Q: What does r²SCAN+D3(BJ) give for VNIF3 (P-1) (remark: without LO-TO splitting)?
A: The highest-frequency Γ mode without LO–TO splitting is 1093 cm^-1.

Q: What does r²SCAN+D3(BJ) give for NbTe2Br2 (P-1) (+3% biaxial strain in the (001) plane) (remark: without LO-TO splitting)?
A: The highest-frequency Γ mode without LO–TO splitting is 262 cm^-1.

Task: estimate the GGA-PBEsol result for CsMgZn3Sb3 (Pmm2) (remark: without LO-TO splitting).
Answer: highest-frequency Γ mode without LO–TO splitting 258 cm^-1

Task: estimate the rVV10 result for ZrSn2Se4Te2 (P3m1) (-0.75% biaxial strain in the (0001) plane) (remark: without LO-TO splitting).
Answer: highest-frequency Γ mode without LO–TO splitting 225 cm^-1